In7Al2Ni6 [#146] by DFT-PBEsol (remark: doubtful: it includes the strain energy of another functional's geometry) -> excess enthalpy over a mechanical mixture of P-3m1 Ni2In3 and P-3m1 Ni2Al3 41.95 meV/atom